Simulation summary

C10H4Br2N4S4 in P2_1/c, #14, under 4 GPa pressure / rVV10 / mean electron effective mass 1.58 m_e
Ag4Cd2SiGeSe4Te4 in C2 / DFT (PBEsol) (remark: doubtful: the gap is so narrow that the bands may be inverted) / mean electron effective mass 0.05 m_e
strontium lanthanum ruthenium germanide (SrLaRu2Ge2) in P4mm, #99, sheared by +4.5% between the [100] and [001] axes / r2SCAN meta-GGA / mean distance to the nearest neighbour 2.689 Å / shortest distance from Ru to its first shell of neighbours 2.489 Å / longest distance from Ru to its first shell of neighbours 2.518 Å
intermetallic CoAuCu3In in P3m1, #156, lattice parameters set to PdAuCu3In values / HSE06 hybrid DFT / calculated band gap 0.00 eV
SbInO3 in Pnma / vdW-DF-cx / hole mass (harmonic mean over directions) 1.923 m_e
hafnium niobium vanadium nitride (HfNbV2N4) in P4/mmm, #123 / DFT (PBEsol) / formation energy -1.34 eV/atom
PdS2O5 in C2/c, #15, biaxially strained by -1.2% in the (010) plane / rev-vdW-DF2 / longest distance from S to its first shell of neighbours 1.700 Å / strain normal to the (010) plane 1.551 %
lithium thioantimonate in I4/mmm, #139, under 4.5 GPa pressure / SevenNet-l3i5 (machine-learned potential) / volume 16.5 Å³/atom